- one Cu adatom on H/Ge(100)-(2×1) with H–Ge–Ge–H dimers: rev-vdW-DF2 (remark: the same calculation in r2SCAN+rVV10 missed its lab check on metal adatoms; the adatom is metastable, as it's lower once it enters or rearranges the surface) atomic adsorption energy with respect to the isolated atom (negative means binding) -1.496 eV
- gas-phase dissociative ionization e⁻ + Co(EtCp)H → CoH + EtCp⁺ + 2 e⁻: r2SCAN-D4//ωB97X-D3(BJ) (remark: not checked against measurements; a ground state's spin is unsure) 0 K thermochemical threshold energy 10.95 eV
- Al0.75Sc0.25N (wurtzite), Ga content 8.33% of cation sites, biaxially strained (+2%) (0001) film, single Al32Sc12Ga4N48 SQS, coherent polarization reversal through the layered hexagonal phase: LDA (remark: not checked against measurements) ferroelectric switching energy barrier 140.7 meV per formula unit, energy of the switched state relative to the initial state, with the dopant sites unchanged 4.1 meV per formula unit
- isolated system of one neutral bromine atom and one neutral molybdenum atom, lowest-lying state found, unrestricted orbitals: scalar-relativistic r2SCAN number of spin-up minus spin-down electrons with the atoms 0.35 Å apart 1, number of spin-up minus spin-down electrons with the atoms 0.4 Å apart 1, number of spin-up minus spin-down electrons with the atoms 0.45 Å apart 1, number of spin-up minus spin-down electrons with the atoms 0.5 Å apart 3, number of spin-up minus spin-down electrons with the atoms 0.6 Å apart 1, number of spin-up minus spin-down electrons with the atoms 0.7 Å apart 1
- low-density a-InGaZnO4 (ρ = 5.53 g/cm³), Ga atom (bonded to 4 O at 1.80 to 1.89 Å), quenched structure 7, no defects: HSE06 on r2SCAN geometries (remark: such values missed their lab check; a learned potential made the glass) ⁷¹Ga quadrupole coupling C_Q (eQV_zz/h) 20.0 MHz
- cubic Nb (niobium) in No. 229, unsupported nanowire of diameter 1.73 nm with its axis along [111], made, 37 atoms per unit cell, T = 300 K, transport along the wire axis, projected onto atomic spheres: r²SCAN (remark: magnetic here, unlike the bulk, perhaps spuriously; functionals differ widely on its moments; its moments gain little, and may vanish with more k-points; another spin state competes; the k-mesh may miscount a channel) ballistic conductance projected onto the under-coordinated atoms, normalised to the total 52.0 %
- aqueous cleavage of the Si-Cl bond of Si(OSiH3)3-Cl (a cluster model of SiO2 with leftover Cl) by acid hydrolysis with H3O⁺, 3 added explicit waters, c(etchant) = 1 mol/L, along the associative path: r2SCAN-D4/SMD//B3LYP-D4 (remark: this method missed its lab check; probably too high, as the hydronium must stay beside the bond) Gibbs energy change ΔG for forming the prereaction complex from the separated reactants at 25 °C 40.5 kJ mol⁻¹, Gibbs free energy change at 25 °C from the separated reactants to transition state 1 (Si-O bond-forming step) 79.0 kJ mol⁻¹, ΔGIM relative to the sum of the isolated reactants (adduct intermediate, T = 25 °C) 75.5 kJ mol⁻¹, G_rel of transition state 2 (H transfer and Si–Cl bond rupture, 25 °C, zero at the isolated reactants) 76.5 kJ mol⁻¹, Gibbs energy ΔG of the post-reactive complex relative to the reactants at infinite separation (25 °C) 37.0 kJ mol⁻¹
- orthorhombic HfRhGe in No. 62, r²SCAN geometry, b < a < c setting: PBEsol Fermi velocity averaged over the Fermi surface 3.00 ×10⁵ m/s
- BI* + H* → HI* + B* on Mo(321): optB88-vdW//rev-vdW-DF2 (remark: not checked against measurements) reaction energy with each species adsorbed separately 0.99 eV
- bismuth-doped SiGe (F-43m) with a dopant concentration of 8.7×10²⁰ atoms/cm³ (3.7% of the germanium replaced), ordered alloy, periodically repeated neutral dopants, lattice constants fixed at the undoped r2SCAN values, no SOC: HSE06 on r2SCAN geometries (remark: this method missed its lab check) calculated doping-induced band gap change between the host-like band edges -0.084 eV
- gas-phase ligand exchange MoH2Cp2 + AlCl3 → MoH2CpCl + AlCpCl2: transition-state theory with Eckart tunneling on PBE0-D3(BJ)//ωB97X-D3(BJ) (remark: not checked against measurements; the pair may be trapped as a complex) log10 k_HPL at 100 °C (k in cm³/molecule/s) -31.4, log10 k_HPL at 200 °C (k in cm³/molecule/s) -26.3, log10 k_HPL at 300 °C (k in cm³/molecule/s) -23.3, log10 k_HPL at 400 °C (k in cm³/molecule/s) -21.9
- wurtzite GaN co-doped with Zn (12.5% of cation sites) and Sn (12.5% of cation sites), fully relaxed, single Ga36Zn6Sn6N48 SQS, single domain: r2SCAN+rVV10 (remark: not checked against measurements) elastic stiffness constant C11 327 GPa, elastic stiffness constant C12 131 GPa, elastic stiffness constant C13 98 GPa, elastic stiffness constant C33 351 GPa, elastic stiffness constant C44 84 GPa
- gaseous V(NMe2), name: (dimethylamido)vanadium: ωB97M-V without VV10//ωB97X-D3(BJ) (remark: not checked against measurements) electronic contribution to the mean static polarizability 18.0 Å³
- In2O3 in the amorphous phase, O atom (bonded to 3 In; 3.85 Å from the defect) at an O vacancy (charge 0; the missing O was bonded to 4 In; nearest metals In at 1.8 Å, In at 2.0 Å, In at 2.6 Å, In at 3.0 Å and In at 3.7 Å): LAK on r2SCAN geometries (remark: such values missed their lab check; a learned potential made the glass; it may ionize in a larger cell) ¹⁷O NMR quadrupolar coupling parameter C_Q 4.57 MHz
- O vacancy near the amorphous Al2O3/amorphous InGaZn4O7 interface, 6.7 Å from interface 2 in a-InGaZn4O7, coordinated by 1 Ga, 1 In and 1 Zn: r²SCAN (remark: one site in one model; not converged with the cell's size; a lower structure may be missing; the same calculation in HSE06 missed its lab check) defect effective U parameter centered on charge state +1 -0.52 eV
- gaseous GeMe3(acac), name: (acetylacetonato)trimethylgermane: ωB97M-V//ωB97X-D3(BJ) (remark: not checked against measurements) first vertical ionization energy 8.45 eV, adiabatic ionisation energy (cation relaxes to weakly associated fragments) 7.50 eV
- zinc blende GaN with Sc on 58.3% of the cation sites, stress-free, one quasi-random Sc28Ga20N48 cell: r2SCAN+rVV10 ECN of Ga 4.0, average length of bonds to Ga 1.977 Å, ECN of Sc 4.0, average length of bonds to Sc 2.085 Å, ECN of N 3.9, average length of bonds to N 2.033 Å
- interstitial palladium within the layer of free-standing single-layer 2H-MoS2: HSE06 (remark: the same atoms are lower as another defect; such sites, shapes and spins missed their lab check) net spin magnetic moment (q = +2) 0.0 μ_B, d_min(Pd–S) in charge state +2 2.27 Å, Bader charge of Pd for the defect in charge state +2 0.02 e, net spin magnetic moment (q = +1) 1 μ_B, d_min(Pd–S) in charge state +1 2.26 Å, Bader charge of Pd for the defect in charge state +1 0.04 e
- 4H-silicon carbide, C–P defect pair (C_{i}–P_{Si}), 4H polytype, charge +1, spin 1, on the hexagonal site of Si, about Cs symmetry, nucleus: C with 1 P at 1.82 Å and 3 Si at 1.92 to 1.94 Å, 3.3 Å from the atom with the most spin, mean of 2 alike: PBEsol on HSE06 geometries ¹³C isotropic hyperfine parameter a_iso 17.2 MHz, ¹³C anisotropic hyperfine parameter b (A∥ = a + 2b) 1.72 MHz, spin-up minus spin-down electron count in the atom's Voronoi cell 0.034 electrons
- defect complex of an O vacancy and 2 N substituted for 2 adjoining O in the vicinity of the a-SiO2–a-InGaZnO4 interface (structural model 2), in the amorphous InGaZnO4, 0.5 Å away from interface 1: HSE06 (remark: one site in one model) net magnetic moment (spin only) in charge state +2 0.00 μ_B
- the gas-phase reaction CoO → Co + O: PBE0-D3(BJ) (remark: not checked against measurements) ΔH_298K of reaction 359.1 kJ mol⁻¹, entropy of reaction at 298 K and 1 bar 109 J/(mol K)
- LiNbO3-type lithium tantalate, Ru interstitial (Ru_{i}): DD-RSH-CAM (remark: a lower state may be missing; less sure for a partly filled d or f shell; this method missed its lab check) (+5/+4) CTL above the VBM 2.13 eV, (+5/+4) CTL below the CBM 4.49 eV, (+4/+3) CTL above the VBM 2.99 eV, (+4/+3) CTL below the CBM 3.63 eV, (+3/+2) CTL above the VBM 3.62 eV, (+3/+2) CTL below the CBM 3.01 eV
- gas-phase reaction NbEt5 + H2O → NbEt4(OH) + C2H6: transition-state theory on r2SCAN-D4//PBE0-D3(BJ) (remark: not checked against measurements; the barrier from the reactants' complex may be much higher) lg(k′/s⁻¹) at 200 °C and 100 Pa coreactant partial pressure, pseudo-first-order 0.8, lg(k′/s⁻¹) at 300 °C and 100 Pa coreactant partial pressure, pseudo-first-order 1.0, lg(k′/s⁻¹) at 400 °C and 100 Pa coreactant partial pressure, pseudo-first-order 1.2
- fourth transition state in the aqueous cleavage of the Si-O bond of SiF3-OPO(OH)2 (a cluster model of phosphosilicate glass) by HF2⁻, 3 further explicit waters, etchant at 1 mol/L, associative path; at this point: Si-O breaks and H transfer: B3LYP-D4/C-PCM Si-O bond distance (bond to the leaving group) 1.711 Å, magnitude of the imaginary vibrational frequency 91 cm-1